Simulation summary

Calculations on cassiterite (stannic oxide) with DFT-PBEsol yield a direction-averaged hole mass mh (harmonic mean) of 1.390 mₑ.

With PET-OMAD-S (machine-learned potential), we obtain for CrB-type vanadium monoboride (under biaxial strain of +2.4% in the (100) plane, other dimensions fixed) (remark: without LO-TO splitting) a maximum zone-center phonon frequency (no LO-TO splitting) of 712 1/cm.

Calculations on K2FeGeTe4 (I-42m, No. 121) (-0.5% uniaxial deformation along [001]) with DFT-r2SCAN yield a lowest zone-center optical phonon frequency (negative if imaginary) of -310.5 1/cm.

With HSEsol, we obtain for Ta2NbRu6Pt3 (C2/m, No. 12) a calculated bandgap energy of 0.00 eV.

With DFT-HSE06, we obtain for Rb5KO2Te (P4/mmm, No. 123) a calculated bandgap energy of 1.19 eV.

Calculations on LaScIn2N4 (C2/m, No. 12) with DFT-PBEsol (remark: without LO-TO splitting) yield a maximum zone-center phonon frequency (no LO-TO splitting) of 557 1/cm.

Calculations on AlGaSnI6 (R3) with rVV10 yield a lowest zone-center optical phonon frequency (negative if imaginary) of 26.10 1/cm.

Calculations on CsRb2MgBr5 (Immm, No. 71) ((100) in-plane biaxial strain of +0.75%) with r2SCAN+D3(BJ) yield a lowest zone-center optical phonon frequency (negative if imaginary) of 41.21 1/cm, a mean high-frequency relative permittivity of 2.677 and a directionally averaged long-wavelength refractive index of 1.636.